| Formula | Symmetry | Case | Theory | Surface energy per unit area [J/m^2] |
|---|---|---|---|---|
| NiIrSn | P63/mmc | (0001) surface, no spin | DFT (r2SCAN) | 0.89 |